Computed values

When ScTiCu4InGa (space group P4/mmm) is calculated with LDA, the calculated band gap is 0.0 eV.